Simulation summary

With HISS, we obtain for Ba2LuWO6 (110) (Fm-3m) (11.7 Å film) a density of states within about 0.2 eV of the Fermi level of 0.234 states/eV per atom.